DFT results

crystal & space group & system & experiment & theory & remark & result \\
\hline
ordered In$_{1.5}$Al$_{0.5}$P & Ibam, #72 & at the lattice parameters of Na$_3$AlP$_2$ & - & DFT (PBEsol) & - & density of states within about 0.4 eV of the Fermi energy 0.406 states/eV per atom \\
SrYNO & P4/mmm, #123 & - & - & DFT-LDA & - & E$_{form}$ -2.65 eV per atom \\
ordered Mg$_{0.2}$Cd$_{0.8}$S & R3m, #160 & - & - & r2SCAN+rVV10 & - & volume per atom 24.5 Å³ per atom \\
LuHBr$_2$ & P6$_3$/mmc, #194 & - & - & rVV10 & without LO-TO splitting & maximum zone-center phonon frequency (no LO-TO splitting) 1123 cm^-1 \\
ordered NiTe$_{0.25}$S$_{0.75}$ & Pm, #6 & +0.75% uniaxial strain parallel to [100] & - & optB88-vdW & - & density of states within about 0.2 eV of the Fermi energy 0.737 states/eV per atom \\
MgZn$_3$Hg$_2$S$_5$Se & Cm, #8 & - & - & r2SCAN meta-GGA & - & calculated band gap 1.09 eV \\
Y$_2$Ni$_2$Ga & Immm, #71 & -0.75% biaxial strain parallel to (001) & - & r2SCAN+rVV10 & - & calculated band gap 0.00 eV \\
Rb$_3$CdH$_5$ & I4/mcm, #140 & +0.8% biaxial strain parallel to (001) & - & r2SCAN meta-GGA & - & strain energy per atom 0.203 meV atom⁻¹; ⟨σ$_∥$⟩ (tension positive) 0.188 GPa \\
BaMgAl$_3$ & I-4m2, #119 & - & - & OFR2 & - & density of states within about 0.2 eV of the Fermi energy 0.358 states/eV per atom \\
Pb$_4$SSe$_2$Te & P4/mmm, #123 & - & - & DFT (PBEsol) & - & C$_{44}$ 15.92 GPa; ν$_H$ 0.266; longitudinal wave speed c$_L$ in a polycrystal 3.321 km/s; transverse wave speed c$_T$ in a polycrystalline solid 1.876 km/s; elastic Debye temperature θ$_D$ 202.0 K \\
Sr$_2$TiSnO$_6$ & I4/m, #87 & - & - & HSE06 hybrid DFT & - & density ρ 5.822 g/cm^3; mean nearest-neighbour distance 2.093 Å; length of lattice vector a 5.587 Å; cell length c 8.000 Å; Ti–neighbour distance averaged over the 6 closest atoms 1.952 Å; Sn–neighbour distance averaged over the 6 closest atoms 2.045 Å \\
ScGaAl$_2$N$_4$ & Pmm2, #25 & +1% biaxial strain parallel to (001) & - & DD-RSH-CAM & - & calculated direct gap E$_g$,dir 4.574 eV \\
Hg$_3$GeO$_4$ & P1, #1 & - & - & HSE06+D3(BJ) & - & E$_{form}$ -0.78 eV per atom \\
In$_3$As$_2$Sb & P6$_3$mc, #186 & - & - & r2SCAN meta-GGA & - & volume per atom 30.7 Å³ per atom \\
L12 TiPd$_3$ & - & -1.5% biaxial strain parallel to (111) & - & HISS & - & calculated band gap 0.00 eV \\
Sc$_3$Al$_3$N$_2$O$_6$ & C2/m, #12 & - & - & MACE-MPA-0 (machine-learned potential) & - & volume per atom 11.0 Å³ per atom \\
Cu$_2$CdSiS$_3$Se & Cm, #8 & - & - & DFT (PBEsol) & - & bulk elastic modulus 81 GPa \\
BAl$_2$P$_3$ & Immm, #71 & - & - & PET-OMAD-S (machine-learned potential) & - & frequency of the lowest Γ-point optical mode (negative values denote imaginary frequencies) -485.7 cm^-1 \\
Sr$_2$CuZn & R3m, #160 & +1.2% uniaxial strain parallel to [11-20] & - & r2SCAN meta-GGA & without LO-TO splitting & maximum zone-center phonon frequency (no LO-TO splitting) 168 cm^-1 \\
V$_4$Pd & Fmmm, #69 & - & - & HSE06 hybrid DFT & - & E$_{form}$ -0.14 eV per atom \\
CdZrAg & P6$_3$/mmc, #194 & - & - & DFT (PBEsol) & - & volume per atom 19.0 Å³ per atom \\
CaAg$_2$S$_2$ & P-3m1, #164 & - & - & DFT (PBEsol) & - & volume per atom 19.8 Å³ per atom \\
Rb$_2$MgH$_4$ & I4/mmm, #139 & at the lattice parameters of Cs$_2$MgH$_4$ & - & evGW@r2SCAN & - & calculated band gap 6.22 eV \\
AlIn$_3$Si$_2$S$_2$ & C2, #5 & - & - & PET-MAD-S 1.6 (machine-learned potential) & - & transverse wave speed c$_T$ in a polycrystalline solid 2.486 km/s; elastic Debye temperature θ$_D$ 281.1 K \\
MgBe2SeS2 & Cc & -1.2% uniaxial strain along [001] & - & HSE06 hybrid DFT & - & volume per atom 17.6 Å³ per atom \\
NaBa$_4$AuC$_2$O$_{10}$ & I-42m, #121 & external pressure of 12 GPa & - & r2SCAN meta-GGA & - & static relative permittivity 10.9 \\
RbCo$_2$P$_2$ & I4/mmm, #139 & - & - & HSE06 hybrid DFT & - & E$_{form}$ -0.36 eV per atom \\
AgHg$_2$Cu$_3$ & P-3m1, #164 & - & - & r2SCAN meta-GGA & - & frequency of the lowest Γ-point optical mode (negative values denote imaginary frequencies) 50.48 cm^-1 \\
Al3PAsSb & Imm2 & - & - & PET-OMat-S (machine-learned potential) & - & E$_{form}$ -0.37 eV per atom \\
Na$_2$AcLuSe$_4$ & P2/m, #10 & - & - & DFT (PBEsol) & - & volume per atom 26.9 Å³ per atom \\
chalcopyrite CuAlS$_2$ & I-42d, #122 & +2% uniaxial strain parallel to [001] & unstrained CuAlS2 (chalcopyrite, I-42d): band gap = 3.5 eV & HISS & - & calculated band gap 3.74 eV \\
Ga6As5Sb & P-4m2 & on the lattice of Al6As5Sb & - & HSE06 hybrid DFT & - & calculated band gap 0.96 eV \\